Calculated properties

HSE06-D3(BJ)//r2SCAN+rVV10 gives the reaction HfCl4 → HfCl3* + Cl* at a full inhibitor layer of butyltrihydroxysilane (bound by Si(nBu)(OH)3 + OH* → SiC4H11O3* + H2O; 4.2 per nm²), less one molecule per cell, on amorphous HfO2 surface with an OH density of 6.7 nm⁻² (supercell area of 1.19 nm²) (remark: not checked against measurements; one patch of a glass that a learned potential made; the inhibitors move aside, over an unknown barrier; the reference layer relaxed to a lower form; the top may be a constrained point on the way into the layer) an apparent barrier (transition state vs. separated reactants) of -1.03 eV and an increase in TS energy caused by the inhibitor, relative to the uninhibited surface, each at its best site of 1.34 eV.

rev-vdW-DF2//r2SCAN+rVV10 gives the reaction Ru(PhEt)(Et-chd) → Ru(PhEt)* + Et-chd (with further changes of bonds; Ru(PhEt)(Et-chd) = (1-ethyl-1,4-cyclohexadiene)(ethylbenzene)ruthenium) on OH-functionalized 4H-SiC(0001) with one group on each top-layer Si atom (supercell area of 0.98 nm²) (remark: r2SCAN+rVV10 missed its lab check on barriers; a lower path may exist; crowded by its periodic images; from a constrained structure, not a true saddle; on the hexagonally stacked one of this polytype's two terraces) an activation barrier from the adsorbed state of 2.82 eV.